When HgCd2Se3 (space group Cc) is calculated with PET-OMat-S (machine-learned potential), the atomic volume is 30.2 Å^3/atom.

When monoclinic magnesium metastannate (MgSnO3) (space group P21/m) ((001) in-plane biaxial strain of -3%) is calculated with optB88-vdW, the atomic volume is 13.4 Å^3/atom.

When Nb3TaMo4 (space group P4/mmm) is calculated with MACE-MPA-0 (machine-learned potential), the atomic volume is 16.9 Å^3/atom.

We ran optB88-vdW on trigonal Ca2Ga2S5 (space group P-3m1) and found that its atomic volume is 22.9 Å^3/atom.